Computed values

At the HSE level, S substituting for O (site 4 of 4) in SnAl4O7 (Pmn21) (1 in 28) shows an a-axis lattice constant of 12.74 Å, a unit-cell edge length b of 5.229 Å, a c of 5.113 Å, an average distance from the dopant site to its 3 nearest neighbors of 2.227 Å and a relative variation of the volume per atom of 3.337 %.
At the DFT-LDA level, a neutral vacancy on the Zn sublattice (V_Zn) in Zn2CdTe3 (Cmc2_1) (36-atom supercell, referenced to the pure elements) (remark: doubtful: it includes the strain energy of another functional's geometry) shows an E_form of 2.40 eV.
At the r²SCAN level, a (110)-oriented film of PtPdCu2 (thickness ≈ 8 Å) shows a density of states within about 0.2 eV of the Fermi energy of 1.355 states/eV per atom.
At the PBEsol+DMFT level, MoCo4Pt (F-43m) shows a largest lasting magnetic moment of any d shell in the paramagnetic regime of 0.483 μB and a maximum equal-time d-shell moment of 1.797 μB.